formula	symmetry	case	theory	remark	result
MoAl2	Cmmm	-	SevenNet-l3i5 (machine-learned potential)	-	bulk modulus B 139 GPa
FeGa2Al6	P-62m	-	HSE	-	mean atomic volume 15.7 Å³ per atom
Mg2Hg2ZnS5	I-4m2	-	r²SCAN	-	mean atomic volume 23.3 Å³ per atom
YNiB2	Amm2	on the lattice of YNiC2	vdW-DF3-opt1	-	D(E) averaged from about 0.2 eV below to about 0.2 eV above EF 0.696 states/eV per atom; mean carrier speed at the Fermi energy 2.545 10⁵ m/s
TiHfO4	I41/a	-	MS1	-	mean atomic volume 10.6 Å³ per atom
Cs3RbBr8	Cm	-	HSE	-	ΔEf -1.36 eV atom⁻¹
BeSe	P-3m1	-	r2SCAN+D3(BJ)	-	mean atomic volume 18.3 Å³ per atom
Li3MoO3F3	R3	at 4.5 GPa	DD-r2SCANH	-	computed Eg (direct) 7.636 eV
MgScNO	Pmma	-	HSE	doubtful	electron effective mass 0.68 m₀
Zr2NiAs4	P-4m2	-	HSE	-	bulk modulus B 134 GPa
Ga4NP2Sb	Pmm2	-	r2SCAN+D3(BJ)+SOC	-	D(E) averaged from about 0.2 eV below to about 0.2 eV above EF 0.099 states/eV per atom
Al4P2AsSb	R3m	-	HSE	-	computed band-gap energy 0.85 eV